Calculated properties

We ran SevenNet-l3i5 (machine-learned potential) on MnNi₆Sn (P4/mmm) and found that its ΔHf is -0.2 eV per atom.
We ran r²SCAN on Ba₃TaS₆ (C2/m) and found that its N(E) within ~0.2 eV of EF is 1.156 states/eV per atom.
We ran r2SCAN+D3(BJ) on Cu2ZnTiS4 (I-4) and found that its theoretical smallest valence-to-conduction band gap at the same k-point is 1.266 eV.
When GeSi₆C (Amm2) (-0.75% [001] uniaxial strain) is calculated with optB88-vdW, the theoretical energy band gap is 0.0 eV.
We ran GGA-PBEsol on LaSc₆InN₈ (C2/m) and found that its theoretical energy band gap is 0.0 eV.
We ran r2SCAN+rVV10 on Ti3AlN2 (P63/mmc) and found that its ΔHf is -1.6 eV per atom.
When La₃CuSnSe₇ (P6₃) (under biaxial strain of +1% in the (0001) plane) is calculated with r²SCAN, the E(ε) − E(0) is 1.177 meV per atom and the ⟨σ∥⟩ (tension positive) is 0.742 GPa.
We ran optB88-vdW on CoPdZnO₄ (Imma) and found that its N(E) within ~0.4 eV of EF is 0.391 states/eV per atom.
We ran LDA on La₃Al₄Ge₂ (C2/m) and found that its N(E) within ~0.2 eV of EF is 0.349 states/eV per atom.
We ran r²SCAN on NiMo₅Ir₂ (P4̄m2) and found that its ΔHf is -0.1 eV per atom.
When C6H3F5O3Se (P-1) (at 1.5 GPa) is calculated with HSE06+D3(BJ), the theoretical energy band gap is 4.7 eV.
We ran r2SCAN+rVV10 on GeBi2Te4 (R-3m) (-1.2% uniaxial strain along [11-20]) and found that its mean transverse normal strain is 0.381 %.
When PbH₃BCl₅NSi (P2₁/m) is calculated with rVV10, the average volume per atom is 21 Å³ per atom.
We ran r²SCAN on Rb₂Na₃Br₅ (C2/m) (+1% [001] uniaxial strain) (remark: doubtful: differences from other cells or methods may come from unequal k-meshes, smearings or other settings) and found that its mh* (harmonic average over directions) is 1.386 m_0, its E(ε) − E(0) is 0.261 meV per atom and its σ_uniaxial (tensile > 0) is 0.181 GPa.
When CrTi₂Te₄ (C2/m) (parallel spins) is calculated with r²SCAN (remark: doubtful), the average volume per atom is 25 Å³ per atom.
As measured, Cu2ZnGeS4 (orthorhombic, Pmn21) has a band gap of 2.1 eV. We ran r²SCAN on Cu₂ZnGeS₄ (Ama2) and found that its theoretical energy band gap is 0.7 eV.
We ran HSE on In3Au2Co2Sb3 (P3m1) and found that its ΔHf is 0.0 eV per atom.
When BeCu3Te4 (P-43m) is calculated with N12, the average volume per atom is 24 Å³ per atom.
We ran BEEF-vdW on Fe₅Co₂Ni (I4/mmm) (+2% biaxial strain in (001), no Poisson relaxation) and found that its N(E) within ~0.2 eV of EF is 0.840 states/eV per atom, its spin polarisation near the Fermi level is -63.98 % and its maximum atom-resolved spin moment is 2.761 μ_B.
We ran PBEsol+SOC on CoCu7 (P-6m2) and found that its magnetic moment is 0.1 Bohr magnetons per atom.
When Ta5Mn4Ir (P4/mmm) (-1.2% uniaxial strain along [110]) is calculated with r²SCAN, the E(ε) − E(0) is 1.416 meV per atom and the σ_uniaxial (tensile > 0) is -2.476 GPa.
When AuGaGeSe4 (I-4) is calculated with vdW-DF-C09, the average volume per atom is 25 Å³ per atom.
We ran MACE-MPA-0 (machine-learned potential) on Ni₂Pd₅ (C2/m) and found that its Hill-averaged shear modulus GH is 55.41 GPa, its modulus of elasticity (Hill average) is 149.2 GPa, its Voigt-Reuss-Hill Poisson ratio ν_VRH is 0.346, its polycrystalline P-wave velocity is 4.673 km s⁻¹, its shear sound speed (polycrystalline) is 2.265 km s⁻¹ and its Debye temperature derived from elastic moduli is 312.5 K.
We ran GGA-PBEsol on AgIn₃As₂Te₂ (P4̄m2) and found that its ΔHf is -0.2 eV per atom.